When interstitial C near the SiO$_2$/4H-SiC interfaces on both polar faces (model 3) (0.6 Å into amorphous SiO$_2$ from interface 2, C face (000$\bar{1}$) of 4H-SiC against SiO$_2$, bonded to 1 C + 1 O at charge +2 and to 1 C + 1 H + 1 O + 1 Si at charge -2) is calculated with r2SCAN (remark: one site in one model; shallow levels aren't counted; includes a wider rearrangement of the stack), the favored charge state with the Fermi energy at the 4H-SiC VBM is 2 e and the stable defect charge in the n-type limit (E$_F$ = E$_{CBM}$) of 4H-SiC is 0.00 e.